DFT results

r2SCAN+D3(BJ) run on C6H6S4 (P21) finished: energy of formation = 0.1 eV/atom